Calculated properties

Within r2SCAN+rVV10, GaN(10-10), with one OH on each top Ga and one H on each top N, after replacing 2.0 OH per nm² by Br (0.99 nm² cell) (remark: from a provisional projection) is found to have a mean ICOHP per Br–Ga bond, added Br with 1 Ga neighbours of -6.17 eV and a mean ICOBI per Br–Ga bond, added Br with 1 Ga neighbours of 0.85.